Computed values

| Crystal | Symmetry | Functional | Formation energy [eV/atom] |
|---|---|---|---|
| ordered Rb1.5KLi0.5As | R-3m | PET-OMat-S+D3(BJ) (machine-learned potential) | -0.39 |